{"formula": "zirconium nickel antimonide Zr5NiSb3", "sg": "P6_3/mcm, hexagonal", "case": "tantalum incorporated on the zirconium sublattice (Ta(Zr)) (8-fold site), 1-in-20 replacement", "xc": "HSE06", "substitution energy [eV]": 1.1}
{"formula": "silver zinc aluminum selenide AgZn2AlSe4", "sg": "I-42m, tetragonal", "case": "(100) face, 11.5 Å thin film", "xc": "r2SCAN", "ionization energy [eV]": 6.0}
{"formula": "CrIr3", "sg": "Pm-3m", "case": "Rh substituting for Ir, 1 in 24", "xc": "r2SCAN", "lattice constant a [Å]": 3.805, "mean distance from the doped site to its 12 nearest neighbours [Å]": 2.691, "change in volume per atom [%]": -0.074}
{"formula": "manganese boride MnB4", "case": "(010) film, approx. thickness 11 Å, Al instead of the outermost B", "xc": "HSE06", "calculated band gap [eV]": 0.0}
{"formula": "nickel zirconium germanide Ni2ZrGe2", "sg": "I4/mmm, tetragonal", "case": "(100) face, 5.7 Å thin film", "xc": "BEEF-vdW", "remark": "doubtful: it includes the strain energy of another functional's geometry", "surface energy [J/m2]": 1.8}
{"formula": "W2IrRh intermetallic", "sg": "I4/mmm, tetragonal", "case": "(100) face, 3.9 Å thin film", "xc": "rMS-RPBEl", "density of states within about 0.2 eV of the Fermi level [states/eV per atom]": 0.898}
{"formula": "Ni3Cu2Ga intermetallic", "sg": "Cmmm, orthorhombic", "xc": "r2SCAN+rVV10", "density of states within about 0.4 eV of the Fermi level [states/eV per atom]": 0.649}
{"formula": "MgSc2Hf intermetallic", "sg": "P4/mmm, tetragonal", "xc": "AM05", "density of states within about 0.4 eV of the Fermi level [states/eV per atom]": 1.115}
{"formula": "Fe2AlGe", "sg": "Pm-3m", "case": "Pb substituting for Ge (site 1 of 2), 1 in 8", "xc": "r2SCAN", "remark": "doubtful: the cells may be in different spin or electronic states, so their differences needn't come from the stated change", "density of states within about 0.4 eV of the Fermi level [states/eV per atom]": 0.624}
{"formula": "MgCdS2", "sg": "Cm", "xc": "r2SCAN", "bulk modulus [GPa]": 61}
{"formula": "LaIrAl3 intermetallic", "sg": "I4mm, tetragonal", "case": "(100) face, 4.3 Å thin film", "xc": "LDA (VWN)", "calculated band gap [eV]": 0.0}
{"formula": "AsSeCl", "sg": "P3m1, trigonal", "case": "sheet, 1 monolayer", "xc": "r2SCAN+D3(BJ)", "remark": "doubtful", "electron affinity [eV]": 4.1}
{"formula": "ScRuIn intermetallic", "sg": "P-62m, hexagonal", "case": "(10-10) face, 4.4 Å thin film", "xc": "MS1", "work function [eV]": 3.9}
{"formula": "TiPd2In intermetallic", "sg": "P6_3/mmc, hexagonal", "case": "(10-10) face, 11.4 Å thin film", "xc": "r2SCAN+SOC", "work function [eV]": 4.5}
{"formula": "CoPd4", "sg": "C2/m", "xc": "PBEsol", "remark": "doubtful: it relaxed to a cell whose proportions differ from the given one's by over 8%", "net magnetic moment [μB/atom]": 0.6}
{"formula": "calcium copper platinum oxide CaCuPtO4", "sg": "Imma, orthorhombic", "xc": "HSE06", "calculated widest gap near the Fermi level [eV]": 2.898, "calculated gap between filled and empty levels [eV]": 2.898, "largest spin moment on one atom [μB]": 0.710}